Computed values

1. surface reaction Si$_2$H$_6$* + I* ⟶ SiH$_3$SiH$_2$* + HI* over Si-terminated NbSi$_2$(10$\bar{1}$2) with 5.2 nm⁻² of preadsorbed I, supercell area of 1.53 nm²: RPBE//rev-vdW-DF2 (remark: the layer rearranges into a higher form than its reference, and a lower one may exist; the barrier may be too high, as the path starts above the reactants' lowest state) reverse E$_a$ relative to isolated adsorbed products 3.06 eV
2. the reaction CH3* → CH2* + H* on Si-terminated Mo3Si(110) precovered with 7.4 CH3 per nm², 1.35 nm² cell: r2SCAN+rVV10//rev-vdW-DF2 (remark: the same calculation in rev-vdW-DF2 missed its lab check on clean surfaces' barriers; the layer rearranges into a lower form than its reference; the layer has a lower arrangement that the search missed; the barrier may be too high, as the path starts above the reactants' lowest state) reverse E$_a$ relative to isolated adsorbed products 0.68 eV
3. the reaction Si3H8* → SiH3SiHSiH3* + H* on Si-terminated tetragonal WSi2(112) precovered with 9.6 Si per nm², 1.24 nm² cell: RPBE//rev-vdW-DF2 (remark: the surface itself rearranges) reverse E$_a$ relative to isolated adsorbed products 1.61 eV